Computed values

formula; symmetry; functional; average volume per atom [Å³ per atom]
Ca2BC2N2(CN); P1; r2SCAN meta-GGA; 15.6
BaSr4S5; P4/mmm; r2SCANh; 28.8
KMn(CO3)F; P-6c2; r2SCAN meta-GGA; 13.7
B3Ir2; C2/m; r2SCAN meta-GGA; 10.1